amorphous In-Ga oxide (In:Ga = 2:1), In atom (neighbours O at 2.06, 2.07, 2.29 and 2.39 Å; H at 1.72 Å; nearest metal In at 3.17 Å; 1.72 Å from the defect) at an O vacancy holding two H (charge 0; as two H on metals; the missing O was bonded to 2 In and 1 Ga; nearest metals Ga at 1.9 Å, In at 2.0 Å, In at 2.1 Å, In at 3.4 Å and In at 3.8 Å) / r2SCAN ΔSCF (remark: not checked against measurements; a learned potential made the glass; the structure isn't a minimum in HSE06; includes a lasting rearrangement of the glass) / XPS chemical shift ΔEb of the In 3d level relative to its mean in the defect-free film: -0.20 eV
CuAl2 (space group I4/mcm), free-standing 1.12 nm thick (101) film, 18 atomic layers, both faces Al-terminated and cut 0.34 Å above the next Cu layer, with 4.3 N atoms/nm² adsorbed in an ordered layer on the top face, 300 K, current along [1-1-1] / PBEsol on rescaled r2SCAN geometries (remark: not checked against measurements; partly reconstructed from the ideal cut; for the clean film: partly reconstructed from the ideal cut) / G_bal/G_bal,clean along the same crystal direction: 0.794
Al2La intermetallic (space group Fd-3m), one extra La atom, having taken the site of one Al, which it pushed off / PBEsol + defect scattering theory (remark: not checked against measurements; less reliable, as a host atom has left its site) / residual resistivity per atomic percent in the dilute limit: 75.8 μΩ cm per at.%
H-passivated 4H-SiC(000-1), one H on each outermost C, after 3.1 HF per nm² have been taken up, 0.98 nm² cell / RPBE//r2SCAN+rVV10 (remark: a rebuilt layer, which a real surface needn't reach; on the hexagonally stacked one of this polytype's two terraces; r2SCAN+rVV10 missed its lab check on level shifts) / surface-modification-induced change in vacuum level relative to the electrostatic potential at the slab center: 0.83 eV
HfSiO4 (space group I41/amd), titanium–vacancy complex (Ti_Hf–V_Hf), in its lowest form at each charge / DD-r2SCAN (remark: not checked against measurements) / lowest eigenvalue of the elastic dipole tensor in charge state -2, with the Fermi level at the VBM (positive for lattice expansion): -9.1 eV / middle principal elastic dipole moment at charge -2, Fermi level at VBM (sign convention: positive expands the crystal): 3.7 eV / largest principal value of the elastic dipole tensor in charge state -2 with the Fermi level at the VBM (positive for lattice expansion): 6.1 eV
a-InZnO (In:Zn = 1:1), O atom (bonded to 4 In; 3.29 Å from the defect) at an O vacancy with one H 2.0 Å away (charge -1; as H on metal; the missing O was bonded to 3 In and 1 Zn; the metals nearest to the vacant site are Zn at 1.5 Å, In at 2.0 Å, In at 2.3 Å, In at 2.8 Å and In at 3.0 Å) / DFT-r2SCAN (remark: such values missed their lab check; a learned potential made the glass; it may ionize in a larger cell; metals trap two of the electrons, and in HSE06 such forms are almost never as stable as charge +1) / NQCC C_Q for ¹⁷O: -3.52 MHz / quadrupolar asymmetry parameter ηQ: 0.59
TaN (tantalum nitride) (space group P-6m2), diffusion of interstitial chlorine, at rest Cl takes a site of N and pushes that atom out, at the highest saddle for diffusion along [001], Cl next to 3 N and 6 Ta / DFT-r2SCAN / net Bader charge of chlorine: -0.96 e / volume of the Cl atom's Bader basin: 11.1 Å^3
Co(tmeda)Cl2 adsorbed on Si-terminated CoSi2(111) precovered with 2.7 N(CH3)2 per nm², 1.49 nm² cell, tmeda: tetramethylethylenediamine / r2SCAN+rVV10//rev-vdW-DF2 (remark: the same calculation in rev-vdW-DF2 missed its lab check on clean surfaces; a bond is so stretched that an adsorbate may be little more than its pieces; includes a transfer of charge that depends on the cell, and is probably overstated; an adsorbed state may be short-lived; it binds differently on the clean surface) / E_ads − E_ads(clean surface), positive if weaker: 0.68 eV
Si(100)-(2×1), with one NH2 and one H on each dimer, and every NH2 on the same side of the row, surface N atom (bonded to H and Si, and to Si of the adsorbate; donating an H bond to N; 0.1 Å below the adsorbate-free surface's top heavy atom) beside the adsorbed product of the step N-H* + SiH2Cl2 → N-SiH2Cl* + HCl, coverage 0.85 per nm² / r2SCAN+rVV10 (remark: the product may have lower forms) / length of the N–H bond: 1.02 Å / length of the N–Si bond: 1.75 Å / distance from surface N to the bonded Si atom of the adsorbate: 1.69 Å / H-to-acceptor separation in the H bond donated to nitrogen: 2.33 Å
amorphous GeSe, reaction Ge-Se + H2 → Ge-H + H-Se of one molecule with one Ge-Se bond, at one 2.48 Å bond picked for a low transition state, with the attacked Ge bonded to 2 Se and 2 Ge, and the leaving Se to 2 Ge at an angle of 86° to the bond / rev-vdW-DF2 on r2SCAN+rVV10 geometries (remark: not checked against measurements; a learned potential made the glass) / E(pre-reaction complex) − E(empty glass) − E(free molecule): 0.03 eV
Hf0.5Zr0.5O2 (polar orthorhombic, No. 29) doped with Y and W on 6.25% and 3.12% of the cation sites respectively, stress-free, one quasi-random Zr15Hf14Y2WO64 cell, single domain, axis 1 the long one and 3 along the polarization as counted from fluorite / DFT (LDA) (remark: not checked against measurements) / second-order elastic constant C11: 397 GPa / second-order elastic constant C22: 393 GPa / second-order elastic constant C33: 375 GPa / second-order elastic constant C23: 134 GPa / second-order elastic constant C13: 128 GPa / second-order elastic constant C12: 162 GPa
gas-phase proton-transfer reaction NiCl2 + CH3CH2OH → Ni(CH3CH2O)Cl + HCl / collision-limit rate theory on PW6B95-D3(BJ)//ωB97X-D3(BJ) (remark: the same calculation in ωB97M-V missed its lab check on rates; no saddle was found, and the real rate may be far lower) / upper limit to log₁₀ k at 100 °C (high-pressure limit, k in cm³ molecule⁻¹ s⁻¹): -16.4 / upper limit to log₁₀ k at 200 °C (high-pressure limit, k in cm³ molecule⁻¹ s⁻¹): -14.9 / upper limit to log₁₀ k at 300 °C (high-pressure limit, k in cm³ molecule⁻¹ s⁻¹): -13.9 / upper limit to log₁₀ k at 400 °C (high-pressure limit, k in cm³ molecule⁻¹ s⁻¹): -13.2
wurtzite AlN, gallium–sulfur complex (Ga_Al–S_N), in its lowest form at each charge / DD-r2SCAN (remark: not checked against measurements) / lowest eigenvalue of the elastic dipole tensor in charge state +1, with the Fermi level at the VBM (positive for lattice expansion): 15.1 eV / middle principal elastic dipole moment at charge +1, Fermi level at VBM (sign convention: positive expands the crystal): 15.8 eV / largest principal value of the elastic dipole tensor in charge state +1 with the Fermi level at the VBM (positive for lattice expansion): 24.4 eV
a-GaZnO (Ga:Zn = 1:1), Zn atom (bonded to 4 O at 1.91 to 2.01 Å), defect-free, quenched sample 3 / r2SCAN with semicore states (remark: such values missed their lab check; a learned potential made the glass) / C_Q (e²qQ/h) of ⁶⁷Zn: -13.3 MHz
vacancy-compensated Y-doped Pca2₁ HfO2, Y on 12.5% of cation sites and vacancies on 3.12% of O sites, (111) film at -2% biaxial strain, one quasi-random Hf28Y4O62 cell, uniform polarization reversal with oxygen crossing the cation planes, through Pbcm / DFT-PBEsol (remark: the same calculation in r2SCAN+rVV10 missed its lab check; real films switch at far lower fields) / intrinsic Ec from the steepest slope of the path (forward): 19.5 MV/cm / Ec,int from the path's maximum slope, backward direction: 25.6 MV/cm
Sb_1 on monolayer MoTe2 / r2SCAN+rVV10 / shortest distance to an Te atom at the most stable adsorption site: 2.70 Å / height above the topmost atom of the clean surface at the most stable adsorption site: 2.58 Å / net Bader charge at the lowest-energy adsorption site: -0.01 e / Hirshfeld spin moment (absolute value) of the adsorbed atom at its global-minimum adsorption site: 0.87 Bohr magnetons